Calculated properties

| Compound | System | Theory | Shortest B-Mo contact [Å] | q_Bader(B solute) [e] | Change in grain boundary normal expansion with respect to the clean boundary [Å] |
|---|---|---|---|---|---|
| symmetric Σ17 (530)[001] tilt boundary in bcc Mo with B atoms at the interface | at interstitial sites, 1.15 atoms nm⁻² of solute | r2SCAN | 2.21 | -1.08 | 0.05 |